DFT results

V_O near the Al2O3/GaN(0001) interface, 3.8 Å into amorphous Al2O3 from interface 2 (N face, (000-1), of GaN), site bonded to 4 Al by TASK (remark: one site in one model; one charge is only metastable; the glass itself may hold the carrier; not converged with the cell's size; a lower structure may be missing; the same calculation in HSE06 missed its lab check) → transition level above valence band of GaN (+2/+1) 3.52 eV, transition level above valence band of GaN (+2/0) 3.17 eV